* Nb2AlC MAX phase (space group #194): DFT-PBEsol average DOS within approximately ±0.4 eV of the Fermi level 0.355 states/eV per atom
* B2CTe (space group #160): DFT-PBE average DOS within approximately ±0.4 eV of the Fermi level 0.208 states/eV per atom
* Zr2TiN3 (space group #164), point defect Hf_Zr, 1 in 8: DFT-PBE average DOS within approximately ±0.4 eV of the Fermi level 0.341 states/eV per atom
* WAl12 (space group #204), point defect Mo_W, 1 in 4: DFT-PBE average DOS within approximately ±0.4 eV of the Fermi level 0.334 states/eV per atom